Computed values

## orthorhombic Al₃As₂Sb in Pmn2₁
HLE17 results
hole conductivity effective mass (directional harmonic mean): 0.370 m₀